Computed values

| compound | space group | functional | remark | mixing energy relative to HfSnSe₄ and ZrSnSe₄ in the P1̄ structure [meV/atom] |
|---|---|---|---|---|
| triclinic Hf1 Se8 Sn2 Zr1 | P1̄ | r²SCAN | doubtful: it includes the strain energy of another functional's geometry | 0.185 |